DFT results

| Formula | Symmetry | Case | Theory | Remark | Result |
|---|---|---|---|---|---|
| PbSn₂S₃(101̄0) slab | P3̄m1 | film 3.6 angstroms in thickness | DFT (PBE) | - | ionisation energy 4.60 eV |
| Al₂InP₂As | P3m1 | - | MACE-MPA-0 (machine-learned potential) | without LO-TO splitting | maximum zone-center phonon frequency (no LO-TO splitting) 429 cm-1 |
| Si2GeN4 | P21/m | (010) surface, 6.0 Å film | DFT (PBE) | - | calculated direct gap Eg,dir 1.474 eV |
| tetragonal WSi₂ | - | Ta_W, -3.6% (001) epitaxial strain, dopant fraction 1/9 | DFT-LDA | - | mean density of states in a window of roughly ±0.4 eV centred on EF 0.183 states/eV per atom |
| NbMnP₂(101̄0) slab | P3̄m1 | film 5.6 angstroms in thickness | PET-OMat-S (machine-learned potential) | - | E_surf 1.35 J/m2 |
| Zr₃HfSi₄S₄ | I4mm | Cl_S (next to 5 Zr), 1-in-8 replacement | LAK | doubtful: it includes the strain energy of another functional's geometry | ΔE_sub 0.67 eV |
| Ta2VN3 | P-6 | - | r2SCAN meta-GGA | - | length of lattice vector a 5.114 angstrom; c lattice constant 2.838 angstrom |
| AlGaAs₂(010) slab | Cm | film 6.0 angstroms in thickness | DFT (PBEsol) | - | calculated band-gap energy 0.86 eV |
| SiO₂ | - | thin film exposing the (001) face, with a thickness of about 7 Å | r2SCAN+rVV10 | - | ionisation energy 8.42 eV |
| SnZr₂Hf₃ | Pmm2 | - | r2SCAN+SOC | - | mean density of states in a window of roughly ±0.4 eV centred on EF 0.836 states/eV per atom |
| marcasite-type RuSb₂ | - | Sn_Sb, 1-in-16 replacement | DFT (PBEsol) | - | length of lattice vector a 5.976 angstrom; b-axis lattice constant 6.655 angstrom; c lattice constant 3.174 angstrom; average distance from the impurity site to the 6 nearest atoms 2.873 angstrom; atomic volume change ΔΩ/Ω0 0.200 % |
| Sb₂OS₂ | P4/nmm | 2D slab, 2-layer slab | PBE+D3(BJ) | - | cleavage energy 0.65 J/m2 |
| CuSr₂O₃(010) slab | Immm | film 8.0 angstroms in thickness | PBE+D3(BJ) | - | electron affinity 2.97 eV |
| GeI2 | - | neutral I vacancy in a sheet, 36-atom cell | DFT (PBE) | - | thickness excluding van der Waals radii 3.584 angstrom; average displacement of first-nearest-neighbor atoms away from the defect site -0.141 angstrom; largest displacement of a host atom 0.238 angstrom |
| Al₅P₃As₂(100) slab | Imm2 | film 7.9 angstroms in thickness | DFT-LDA | - | calculated direct gap Eg,dir 1.305 eV |
| SnAuCe | P6₃mc | La_Ce, La doping level: 25% | DFT (PBE) | - | total spin moment ms of the cell 3.021 μB; maximum local spin moment 0.927 μB |
| ZnSiPAs | - | thin film exposing the (112̄0) face, ≈8-Å-thick layer with the outermost As substituted by Bi, indices in the ordered crystal's lattice basis | DFT (PBE) | - | electron affinity 4.05 eV |
| Ni3Al4 | C2/m | - | AM05 | - | mean density of states in a window of roughly ±0.2 eV centred on EF 0.498 states/eV per atom |
| SnGeSiN₄ | P2₁/m | - | r2SCAN+D3(BJ) | - | E_form -0.40 eV atom⁻¹ |
| ilmenite-type NbLiO₃ | - | neutral Hᵢ, 40-atom cell, chemical potentials of the pure elements | PET-OMat-S (machine-learned potential) | - | formation energy 0.10 eV |
| PdNi | C2/m | - | r2SCAN meta-GGA | - | magnetization M 0.57 μ_B/atom |
| Ge3SSeTe | P3m1 | - | r2SCAN meta-GGA | - | E_form -0.11 eV atom⁻¹ |
| Sb8Te3Se3 | C2/m | - | PET-OMAD-S+D3(BJ) (machine-learned potential) | - | E_form -0.12 eV atom⁻¹ |
| TiP-type ZrAs(112̄0) slab | - | film 3.8 angstroms in thickness | MACE-MPA-0 (machine-learned potential) | doubtful | E_surf 1.06 J/m2 |